{"compound": "WPt6Ga", "space_group": "P4/mmm", "method": "PET-OMat-S (machine-learned potential)", "second-order elastic constant C44 [GPa]": 71.49, "VRH Poisson's ratio": 0.357, "vL (polycrystal) [km/s]": 4.099, "aggregate shear-wave velocity VS [km/s]": 1.935, "θD from the mean sound velocity [K]": 259.7}
{"compound": "Cs2MnF2Br4", "space_group": "I4/mmm", "method": "WC", "remark": "doubtful", "directionally averaged hole effective mass (harmonic mean) [m_e]": 0.997}
{"compound": "Ni₂Pt₃Fe₂", "space_group": "I4mm", "method": "r2SCAN", "magnetization M [Bohr magnetons per atom]": 1.21}
{"compound": "SiGeS4", "space_group": "P2221", "method": "r2SCAN", "volume per atom [Å³/atom]": 23.2}
{"compound": "BiAgCa", "space_group": "P6̄m2", "method": "r2SCAN", "DOS near EF (about ±0.2 eV) [states/eV per atom]": 0.184}
{"compound": "Li8Ga", "space_group": "I4/mmm", "method": "r2SCAN", "wavenumber of the lowest-lying optical phonon at the Brillouin zone centre (negative if imaginary) [cm-1]": 134.8}
{"compound": "Hf2PdO", "space_group": "Cmcm", "method": "BEEF-vdW", "DOS near EF (about ±0.2 eV) [states/eV per atom]": 0.348}
{"compound": "Ga₂S₂Te", "space_group": "I4₁md", "system": "under biaxial strain of -3% in the (110) plane", "method": "HSE06", "volume per atom [Å³/atom]": 25.2}
{"compound": "NbBi₂KO₆", "space_group": "R3", "method": "WC", "formation energy per atom [eV/atom]": -1.86}
{"compound": "ZnSc2O", "space_group": "R-3m", "method": "LDA", "B0 [GPa]": 119}
{"compound": "TaCs₂Br₆", "space_group": "Fm3̄m", "method": "BEEF-vdW", "B0 [GPa]": 10}
{"compound": "FeSrSb₂O₆", "space_group": "R3", "system": "keeping the CaFeSb₂O₆ lattice", "method": "MACE-MPA-0 (machine-learned potential)", "G_VRH [GPa]": 30.86, "Young's modulus E in the Hill approximation [GPa]": 82.98, "second-order elastic constant C11 [GPa]": 199.4, "second-order elastic constant C12 [GPa]": 128.2, "second-order elastic constant C13 [GPa]": 77.83, "second-order elastic constant C33 [GPa]": 65.15}
{"compound": "V5P6", "space_group": "Cmmm", "method": "r2SCAN", "DOS near EF (about ±0.4 eV) [states/eV per atom]": 0.503, "spin polarisation of the electronic states near the Fermi level [%]": -1.11, "maximum site-projected spin moment [Bohr magnetons]": 1.642}
{"compound": "rutile VO2", "space_group": "P42/mnm", "system": "-0.75% uniaxial strain along [110]", "method": "LDA", "magnetization M [Bohr magnetons per atom]": 0.32}
{"compound": "HfO₃", "space_group": "Cmcm", "system": "under biaxial strain of +1% in the (010) plane", "method": "MACE-MPA-0+D3(BJ) (machine-learned potential)", "volume per atom [Å³/atom]": 12.8}
{"compound": "ZnNi₆Mn", "space_group": "P4/mmm", "method": "PBEsol", "DOS near EF (about ±0.2 eV) [states/eV per atom]": 1.221, "spin polarisation of the electronic states near the Fermi level [%]": -4.72, "maximum site-projected spin moment [Bohr magnetons]": 2.914}
{"compound": "CS₂ (carbon disulfide)", "space_group": "P4₂/mnm", "method": "PET-OMAD-S+D3(BJ) (machine-learned potential)", "remark": "doubtful: it relaxed to a cell whose proportions differ from the given one's by over 8%", "volume per atom [Å³/atom]": 23.9}
{"compound": "Pb3Si3N8", "space_group": "P-6", "system": "-0.8% biaxial strain in the (0001) plane", "method": "PBEsol0", "computed band gap [eV]": 2.03}
{"compound": "PtPd₃", "space_group": "P6₃/mmc", "method": "PET-OMat-S (machine-learned potential)", "formation energy per atom [eV/atom]": 0.00}
{"compound": "BaTi₂O₅ (barium dititanate)", "space_group": "C2/m", "system": "at 4 GPa", "method": "HSE06", "computed minimum direct band gap [eV]": 3.865}
{"compound": "AgPt", "space_group": "Pmmn", "method": "HSEsol", "DOS near EF (about ±0.4 eV) [states/eV per atom]": 0.317}
{"compound": "Ta2Co", "space_group": "I4/mcm", "system": "-1% biaxial strain in the (110) plane", "method": "r2SCAN", "strain along the (110) plane normal [%]": 1.121}
{"compound": "WMoV₉", "space_group": "Cm", "system": "at 3 GPa", "method": "r2SCAN", "volume per atom [Å³/atom]": 13.5}
{"compound": "Al₅InSb₆", "space_group": "Pm", "system": "under biaxial strain of -1% in the (001) plane", "method": "LDA", "directionally averaged hole effective mass (harmonic mean) [m_e]": 0.163}